{"compound": "rhombohedral Zr2SnSrO6", "space_group": "R3", "system": "at 8 GPa", "method": "hybrid DFT (HSE06)", "cell volume per atom [Å³/atom]": 13.5}
{"compound": "Sc3Co2Ga", "space_group": "P4/mmm", "system": "spins alternating (110) planes", "method": "DFT (PBEsol)", "theoretical density [g cm⁻³]": 5.665, "avg. NN distance r_NN [Å]": 2.696}
{"compound": "FeCo8", "space_group": "I4/mmm", "system": "-1% uniaxial strain along [110]", "method": "EAM (force field)", "cell volume per atom [Å³/atom]": 11.2}
{"compound": "PbZn3SSe3", "space_group": "Pmm2", "system": "+1.5% uniaxial strain along [010], other dimensions held", "method": "MN12-SX", "calculated bandgap energy [eV]": 1.36}
{"compound": "trigonal Pd2LaCaAs2", "space_group": "P-3m1", "method": "DFT (PBEsol)", "formation energy per atom [eV per atom]": -1.13}
{"compound": "monoclinic AlCu2Ag", "space_group": "Pm", "method": "rSCAN", "remark": "doubtful: it includes the strain energy of another functional's geometry", "formation energy per atom [eV per atom]": -0.01}
{"compound": "PdIn", "space_group": "Pm-3m", "system": "-1.5% biaxial strain in the (111) plane", "method": "DFT (PBEsol)", "density of states N(E) averaged over approximately E_F ± 0.2 eV [states/eV per atom]": 0.334, "⟨v_F⟩ [10⁵ m/s]": 10.34, "energy relative to the unstrained structure [meV atom⁻¹]": 5.675, "avg. in-plane stress (+ = tension) [GPa]": -3.676}
{"compound": "CaRuC", "space_group": "P4/nmm", "system": "at 3 GPa", "method": "hybrid DFT (HSE06)", "density of states N(E) averaged over approximately E_F ± 0.2 eV [states/eV per atom]": 0.229}